DFT results

Y₃RhIr₂Zn₂In [Amm2]
functional: r2SCAN
single-crystal elastic constant C44: 32.5 GPa
single-crystal elastic constant C55: 50.3 GPa
single-crystal elastic constant C66: 55.3 GPa

Ca₄Hf₄O₁₁ [Pm]
functional: r2SCAN
single-crystal elastic constant C11: 263 GPa
single-crystal elastic constant C12: 76.6 GPa
single-crystal elastic constant C13: 113 GPa
single-crystal elastic constant C22: 232 GPa
single-crystal elastic constant C23: 79.8 GPa
single-crystal elastic constant C33: 313 GPa

Y₂Cu₃AuAl₄ [P-4m2]
functional: r2SCAN
single-crystal elastic constant C11: 165 GPa
single-crystal elastic constant C12: 56.0 GPa
single-crystal elastic constant C13: 84.2 GPa
single-crystal elastic constant C33: 150 GPa
single-crystal elastic constant C44: 54.0 GPa
single-crystal elastic constant C66: 45.1 GPa

LaMg5Zn2 [Immm]
functional: r2SCAN
single-crystal elastic constant C11: 52.7 GPa
single-crystal elastic constant C12: 36.7 GPa
single-crystal elastic constant C13: 45.8 GPa
single-crystal elastic constant C22: 91.3 GPa
single-crystal elastic constant C23: 17.6 GPa
single-crystal elastic constant C33: 84.7 GPa

TaNbMoCr [F-43m]
functional: r2SCAN
single-crystal elastic constant C11: 341 GPa
single-crystal elastic constant C12: 115 GPa
single-crystal elastic constant C44: 71.1 GPa

Cu₆GaGe [P-6m2]
functional: r2SCAN
single-crystal elastic constant C11: 209 GPa
single-crystal elastic constant C12: 117 GPa
single-crystal elastic constant C13: 105 GPa
single-crystal elastic constant C33: 246 GPa
single-crystal elastic constant C44: 52.6 GPa

Y5CSe4 [I4/m]
functional: r2SCAN
single-crystal elastic constant C11: 163 GPa
single-crystal elastic constant C12: 46.6 GPa
single-crystal elastic constant C13: 29.6 GPa
single-crystal elastic constant C33: 204 GPa
single-crystal elastic constant C44: 39.8 GPa
single-crystal elastic constant C66: 43.9 GPa

Y₃Sc₂Ag₃ [Immm]
functional: r2SCAN
single-crystal elastic constant C11: 101 GPa
single-crystal elastic constant C12: 49.7 GPa
single-crystal elastic constant C13: 52.2 GPa
single-crystal elastic constant C22: 110 GPa
single-crystal elastic constant C23: 33.3 GPa
single-crystal elastic constant C33: 114 GPa

Zr₂TiAgN [P4/mmm]
functional: r2SCAN
single-crystal elastic constant C11: 305 GPa
single-crystal elastic constant C12: 72.3 GPa
single-crystal elastic constant C13: 90.0 GPa
single-crystal elastic constant C33: 309 GPa
single-crystal elastic constant C44: 69.4 GPa
single-crystal elastic constant C66: 71.6 GPa

Hf₃Ni₃As₄ [I-43d]
functional: r2SCAN
single-crystal elastic constant C11: 272 GPa
single-crystal elastic constant C12: 98.2 GPa
single-crystal elastic constant C44: 68.3 GPa

Sc2PtIn8 [P4/mmm]
functional: r2SCAN
single-crystal elastic constant C11: 118 GPa
single-crystal elastic constant C12: 44.3 GPa
single-crystal elastic constant C13: 56.2 GPa
single-crystal elastic constant C33: 111 GPa
single-crystal elastic constant C44: 21.2 GPa
single-crystal elastic constant C66: 20.7 GPa

SrCa4Ag5 [P4/mmm]
functional: r2SCAN
single-crystal elastic constant C11: 55.8 GPa
single-crystal elastic constant C12: 29.3 GPa
single-crystal elastic constant C13: 29.8 GPa
single-crystal elastic constant C33: 56.3 GPa
single-crystal elastic constant C44: 18.2 GPa
single-crystal elastic constant C66: 16.5 GPa

CoInSn [Fddd]
functional: r2SCAN
single-crystal elastic constant C44: 47.8 GPa
single-crystal elastic constant C55: 59.8 GPa
single-crystal elastic constant C66: 43.8 GPa

Sb₁₆Se₃ [R-3m]
functional: r²SCAN+rVV10
single-crystal elastic constant C11: 96.4 GPa
single-crystal elastic constant C12: 32.2 GPa
single-crystal elastic constant C13: 26.8 GPa
single-crystal elastic constant C33: 39.8 GPa
single-crystal elastic constant C44: 36.4 GPa
single-crystal elastic constant C14: 18.6 GPa

Ba2CeTaO6 [C2/m]
functional: r²SCAN+U
single-crystal elastic constant C46: -4.9 GPa

Cs₄TlSbCl₁₂ [I4₁/amd]
functional: r²SCAN+rVV10
single-crystal elastic constant C11: 21.5 GPa
single-crystal elastic constant C12: 10.9 GPa
single-crystal elastic constant C13: 11.2 GPa
single-crystal elastic constant C33: 23.6 GPa
single-crystal elastic constant C44: 10.4 GPa
single-crystal elastic constant C66: 10.4 GPa

P₂O₃ [P2₁]
functional: r²SCAN+rVV10
single-crystal elastic constant C46: 3.7 GPa

TiNi₃ [P6₃/mmc]
functional: r2SCAN
single-crystal elastic constant C11: 363 GPa
single-crystal elastic constant C12: 151 GPa
single-crystal elastic constant C13: 123 GPa
single-crystal elastic constant C33: 402 GPa
single-crystal elastic constant C44: 68.8 GPa

Y5Ni2Bi [I4/mcm]
functional: r2SCAN
single-crystal elastic constant C11: 86.1 GPa
single-crystal elastic constant C12: 55.2 GPa
single-crystal elastic constant C13: 52.3 GPa
single-crystal elastic constant C33: 75.9 GPa
single-crystal elastic constant C44: 33.3 GPa
single-crystal elastic constant C66: 22.3 GPa

Ba₂Pt₂InSn₃ [Cm]
functional: r2SCAN
single-crystal elastic constant C46: 0.3 GPa

SrCa₂(PO₄)₂ [R-3m]
functional: r2SCAN
single-crystal elastic constant C11: 168 GPa
single-crystal elastic constant C12: 71.2 GPa
single-crystal elastic constant C13: 64.7 GPa
single-crystal elastic constant C33: 227 GPa
single-crystal elastic constant C44: 36.6 GPa
single-crystal elastic constant C14: -10.5 GPa

(C₆H₈N₂)(C₆Br₂F₄) [P-1]
functional: r²SCAN+rVV10
single-crystal elastic constant C44: 11.2 GPa
single-crystal elastic constant C55: 9.9 GPa
single-crystal elastic constant C66: 11.8 GPa
single-crystal elastic constant C14: 1.1 GPa
single-crystal elastic constant C15: 1.2 GPa
single-crystal elastic constant C16: 1.8 GPa

MnPd₃Cu₄ [Immm]
functional: r2SCAN
single-crystal elastic constant C44: 80.5 GPa
single-crystal elastic constant C55: 84.3 GPa
single-crystal elastic constant C66: 80.9 GPa

YRe₂ [P6₃/mmc]
functional: r2SCAN
single-crystal elastic constant C11: 308 GPa
single-crystal elastic constant C12: 177 GPa
single-crystal elastic constant C13: 159 GPa
single-crystal elastic constant C33: 319 GPa
single-crystal elastic constant C44: 37.5 GPa

MoCr₂Si [Ama2]
functional: r2SCAN
single-crystal elastic constant C11: 427 GPa
single-crystal elastic constant C12: 93.8 GPa
single-crystal elastic constant C13: 97.8 GPa
single-crystal elastic constant C22: 375 GPa
single-crystal elastic constant C23: 127 GPa
single-crystal elastic constant C33: 374 GPa

Zr₂Ni₁₂P₇ [P-6]
functional: r2SCAN
single-crystal elastic constant C11: 323 GPa
single-crystal elastic constant C12: 166 GPa
single-crystal elastic constant C13: 146 GPa
single-crystal elastic constant C33: 306 GPa
single-crystal elastic constant C44: 82.7 GPa

ZnMnGa4Se8 [P-4]
functional: r²SCAN+rVV10
single-crystal elastic constant C11: 63.8 GPa
single-crystal elastic constant C12: 30.3 GPa
single-crystal elastic constant C13: 36.5 GPa
single-crystal elastic constant C33: 68.1 GPa
single-crystal elastic constant C44: 36.2 GPa
single-crystal elastic constant C66: 32.7 GPa

wurtzite BeO [P6₃mc]
functional: r2SCAN
single-crystal elastic constant C11: 463 GPa
single-crystal elastic constant C12: 126 GPa
single-crystal elastic constant C13: 87.6 GPa
single-crystal elastic constant C33: 502 GPa
single-crystal elastic constant C44: 149 GPa
measured: C11 = 470 GPa (bromellite, 298 K), C12 = 126.5 GPa (wurtzite, single crystal, 298 K, adiabatic), C13 = 88.48 GPa (wurtzite, single crystal, 298 K, adiabatic), C33 = 492 GPa (bromellite), C44 = 147.7 GPa (wurtzite, single crystal, 298 K, adiabatic)

FeTi₆S₁₂ [C2/m]
functional: r2SCAN
single-crystal elastic constant C44: 58.0 GPa
single-crystal elastic constant C55: 40.9 GPa
single-crystal elastic constant C66: 31.2 GPa
single-crystal elastic constant C15: -10.5 GPa
single-crystal elastic constant C25: -0.4 GPa
single-crystal elastic constant C35: -26.7 GPa

V₃O₅ [P-1]
functional: r²SCAN+U
single-crystal elastic constant C24: 29.5 GPa
single-crystal elastic constant C25: -9.8 GPa
single-crystal elastic constant C26: -2.2 GPa
single-crystal elastic constant C34: -13.5 GPa
single-crystal elastic constant C35: -0.3 GPa
single-crystal elastic constant C36: -2.7 GPa

Mg₂AuGa₈ [P4/mmm]
functional: r2SCAN
single-crystal elastic constant C11: 88.8 GPa
single-crystal elastic constant C12: 40.9 GPa
single-crystal elastic constant C13: 56.5 GPa
single-crystal elastic constant C33: 77.1 GPa
single-crystal elastic constant C44: 1.9 GPa
single-crystal elastic constant C66: 6.2 GPa

Na3B7O12 [P-1]
functional: r2SCAN
single-crystal elastic constant C44: 14.4 GPa
single-crystal elastic constant C55: 27.9 GPa
single-crystal elastic constant C66: 54.5 GPa
single-crystal elastic constant C14: -13.1 GPa
single-crystal elastic constant C15: 12.9 GPa
single-crystal elastic constant C16: -11.9 GPa